Computed values

| formula | system | method | remark | min. d(C–Y), adsorbate C to surface Y [angstrom] | largest change in d(C–H) from the free to the adsorbed molecule [angstrom] |
|---|---|---|---|---|---|
| CH₄ adsorbed on fluorinated bixbyite Y₂O₃(111) with 9.3 F per nm² | coverage 0.52 per nm², intact | r2SCAN+rVV10 | one of several forms of this termination | 3.26 | 0.005 |